Computed values

According to r2SCAN on r2SCAN+rVV10 geometries, a surface Cu atom (bonded to H and 9 Cu, and to N of the adsorbate; 0.2 Å above the adsorbate-free surface's top heavy atom) beside the adsorbed product of the step N2H4 → NHNH2* + H* (N2H4 dissociates at a bond to H) on bare Cu(111) slab (θ = 1.14 nm⁻²) (remark: the product may have lower forms) has a ground-state q_Bader(Cu) of 0.26 e and an atoms-in-molecules (AIM) charge on Cu with the core vacancy present and its charge counted of 0.76 e.
At the RPBE//rev-vdW-DF2 level, adsorbed HCOO on Ru(0001) with preadsorbed CH2CHCHCH2 at 2.0 per nm² (cell cross-section 1.02 nm^2) (remark: the same calculation in rev-vdW-DF2 missed its lab check on clean surfaces) shows a ΔEf (vs. H2O(g), CH4(g), H2(g)) of 1.63 eV and a change in E_ads with respect to the pristine surface (positive = less strongly bound) of 0.06 eV.
At the ωB97M-V//ωB97X-D3(BJ) level, the gas-phase dissociation MnCp(CO)2(N2) → MnCp(CO)(N2) + CO (remark: not checked against measurements; the double hybrid and the other functionals disagree; a ground state's spin is unsure) shows a bond dissociation energy (BDE) at 0 K of 1.56 eV.
According to HSE06-D3(BJ)//r2SCAN+rVV10, the reaction O-BCl2* + H2O2 → O-BCl(OOH)* + HCl (co-reactant's ligand exchange; following O-H* + BCl3 → O-BCl2* + HCl; the grafted B is bonded to one O of the surface) on α-cristobalite SiO2(101) with 4.9 single silanols per nm² (1.63 nm² cell) has a vacuum-referenced LUMO level of the slab after the step and desorption of any gaseous product of -1.58 eV.
At the BEEF-vdW on rescaled rev-vdW-DF2 geometries level, O diffusion toward the bulk at the Ir(111) surface (O coverage 5.2 nm⁻² (3 per cell), least strongly bound atom, lowest-energy subsurface site at depth ≤ 2.15 Å → lowest-energy site at depth 2.15–4.3 Å, others stay on the surface) (remark: not checked against measurements; not the effective barrier, as the route passes a lower minimum that would trap the atom) shows an energy of the saddle point relative to the starting site, without zero-point energy of 2.71 eV.
At the r2SCAN+rVV10 level, a single W adatom on Rh(110) (remark: this method missed its lab check on metal adatoms; the adatom is metastable, as it's lower once it enters or rearranges the surface; the slab's magnetism may be an artefact) shows a ΔE_ads from the free atom (negative = exothermic) of -7.265 eV.
According to optB88-vdW on rev-vdW-DF2 geometries, an ordered monolayer of the phosphonic acid C10H6F17O3P (R-PO(OH)2 → RPO3H* + ½ H2, R = 1H,1H,2H,2H-perfluorodecyl) on pristine RuAl(110) (packing density 3.19 molecules/nm², 2 per supercell) (remark: not checked against measurements; r2SCAN+rVV10's magnetism here may be an artefact; noisy by about 0.05 eV) has a work function of the bare surface of 4.92 eV.
At the hybrid DFT (HSE06) level, interstitial Ta in 2H-MoTe2 in P63/mmc (with the pure elements as reservoirs) (remark: a lower state may be missing; a hybrid suits this metal reservoir poorly; not checked against measurements) shows a formation energy at the VBM for charge state -1 of 2.08 eV.
According to DFT (r2SCAN), an extra Ir atom in silicon-rich hydrogenated amorphous silicon nitride (SiN:H) with 13% H (charge -1, mean over cells' lowest sites) (remark: the glass is a bond-switching model) has a M_tot of 0.0 Bohr magnetons.
At the LAK on r2SCAN geometries level, an O atom (bonded to 3 In at 2.02 to 2.14 Å) in amorphous In-Ga-O with In:Ga = 3:1 (melt-quench model no. 5, without defects) (remark: such values missed their lab check; a learned potential made the glass) shows a C_Q (e²qQ/h) of ¹⁷O of 4.46 MHz.
At the HSE06 on r2SCAN+rVV10 geometries level, monoclinic HfO2 (P21/c) in which yttrium takes 12.5% of the metal sites by successively filling neighboring metal planes normal to the polar phase's c axis and is compensated by vacancies at 3.12% of the oxygen positions (fully relaxed Hf28Y4O62 supercell) (remark: not checked against measurements; a more distorted form of the stress-free polar phase is lower) shows a highest occupied electronic level measured from that of the polar Pca2_1 structure, with energies lined up at the anions of -0.05 eV and a ΔEC relative to the polar Pca21 phase (aligned at the anions) of 0.37 eV.
At the DFT (r2SCAN) level, wurtzite GaN with Mg on 25% of the cation sites and Mo on 8.33% of the cation sites (stress-free, one quasi-random Ga32Mg12Mo4N48 cell, uniform polarization reversal through the layered hexagonal structure) (remark: not checked against measurements; an electronic state is unsure; a structure has almost no gap, so the k-mesh may be too coarse) shows a barrier height for polarization switching of 265.2 meV per formula unit and a relative energy of the reversed state (initial state = 0, dopants not redistributed) of 18.1 meV per formula unit.